thermal ALD of CoSi2 on Co/Si-terminated CoSi2(110) from Co2(CO)8, then Si3H8 (doses: 10 Pa for 2 s then 100 Pa for 10 s, with 5 s purges) was studied in a mean-field microkinetic model on r2SCAN+rVV10//rev-vdW-DF2 (worse than guessing on published processes) (remark: this model missed its lab check; growth from the precursor alone may be false; the model has no sink for the precursor's carbon, so any that stays limits growth; unlimited, CVD-like growth from an endless supply of gas, with solid C favoured; the amount may depend on the film's assumed reach), where its net Co growth per cycle (200 °C) equals 30 atoms/nm², its net Si growth per cycle (200 °C) equals 60 atoms/nm², its net Co growth per cycle (300 °C) equals 42 atoms/nm², its net Si growth per cycle (300 °C) equals 83 atoms/nm², its net Co growth per cycle (400 °C) equals 110 atoms/nm² and its net Si growth per cycle (400 °C) equals 220 atoms/nm².